First-principles data

- Hf3GeSi2N8 [Pm, #6]: PBE0@PBE calculated bandgap energy 4.00 eV
- chalcopyrite GaP0.5As0.5, (110) slab, 5.9 Å film: GGA-PBEsol E_vac − E_VBM 5.18 eV